Calculated properties

[HSE06] trigonal P2S6SnTl2 [P-3m1, #164]: hole Fermi surface complexity factor (HSE06) = 5.5, m_h* in the lightest direction (HSE06) = 0.34 m_0, m_h* in the heaviest direction (HSE06) = 1.28 m_0, smallest HSE06-calculated vertical energy distance from the hole band to the next band near the VB edge = 0.00 eV, assured N_v*K* for holes (HSE06) = 5.5, assured hole density-of-states effective mass (HSE06) = 2.06 m_0
[PBEsol] orthorhombic GaSiTi [Cmcm, #63]: heat of formation = -0.58 eV atom⁻¹
[HSE06] CaGeO3 [R-3]: phonon thermal conductivity along a at 300 K from the BTE with HSE06 force constants = 10.90 W/m·K, κ_L along b at 300 K (BTE, HSE06) = 10.90 W/m·K, component of the lattice thermal conductivity tensor along c at 300 K (DFT-HSE06, BTE) = 7.69 W/m·K, phonon mean free path at 50% cumulative lattice thermal conductivity at 300 K (BTE, HSE06) = 47.5 nm, mean lattice contribution to the thermal conductivity at 300 K with all elements monoisotopic (Boltzmann equation, HSE06) = 9.92 W/m·K, relative weight of the four-phonon channel in the scattering of phonons that carry heat, from HSE06-based Boltzmann transport at 300 K = 2.9 %
[r2SCAN+rVV10] monoclinic DyMoO6Sr2 [P2_1/c, #14] (remark: 4f moments left out; the magnetic order is undecided): magnetic moment per atom = 0.10 Bohr magnetons per atom